Simulation summary

1. Bi2FeGaO6 (Pc): r²SCAN+U, with HSE06's ε∞ largest longitudinal piezoelectric voltage coefficient 135.5 mV m/N, largest coupling of a longitudinal thickness vibration 39.9 %, largest coupling of a shear thickness vibration 66.3 %, largest harvesting figure e31,f²/ε 69.3 GPa
2. Fe1 K1 O2 (Pna2_1): r²SCAN+U, with HSE06's ε∞ largest longitudinal piezoelectric voltage coefficient 138.3 mV m/N, largest coupling of a longitudinal thickness vibration 1.9 %, largest coupling of a shear thickness vibration 6.3 %, largest harvesting figure e31,f²/ε 4.5 GPa